When VCoSi on top of ZnO(0001) is calculated with DFT-r2SCAN, the interface energy is 0.57 J/m².
When V3Pd on top of GaN(10-10) is calculated with DFT-r2SCAN, the interface energy is 1.49 J/m².